Computed values

Q: What does transition-state theory on rev-vdW-DF2//r2SCAN+rVV10 give for the reaction Ru(EtCp)* + H2 → RuH* + EtCpH on amorphous SiO2 with 4.1 OH per nm², carrying the product of O-H* + Ru(EtCp)(dmpd) → O-Ru(EtCp)* + Hdmpd (1.45 nm² cell, gas at 10 Pa) (remark: not checked against measurements; one patch of a glass that a learned potential made; the precursor's own reaction is doubtful; the reference surface isn't in its lowest form; the reference surface relaxed to a lower form; the saddle may be that of another motion; the slab has a lower form; with estimated vibrations)?
A: The activation energy of the reaction from the adsorbed state, from the local Arrhenius slope at 250 °C is 1.30 eV, the log k (base 10, k in s⁻¹) for the surface reaction from the adsorbed state at 250 °C is 0.2, the log10(k_−1/s⁻¹) for the reverse step at 250 °C is 4.6 and the base-10 logarithm of the per-site forward rate in s⁻¹ at 250 °C, assuming no reverse reaction is -7.4.